Simulation summary

Calculations on the ligand-exchange pathway from RuHF4 + AlH3 to RuH2F3 + AlH2F in the gas phase with collision theory for hard spheres 5 Å across (remark: not checked against measurements; no saddle was found, and the real rate may be far lower; needs a change of spin, so may be far slower) yield a log10 of an upper bound on the rate constant in cm³ molecule⁻¹ s⁻¹ (100 °C, doublet path, high-pressure limit) of -9.4, a log10 of an upper bound on the rate constant in cm³ molecule⁻¹ s⁻¹ (200 °C, doublet path, high-pressure limit) of -9.3, a log10 of an upper bound on the rate constant in cm³ molecule⁻¹ s⁻¹ (300 °C, doublet path, high-pressure limit) of -9.3 and a log10 of an upper bound on the rate constant in cm³ molecule⁻¹ s⁻¹ (400 °C, doublet path, high-pressure limit) of -9.2.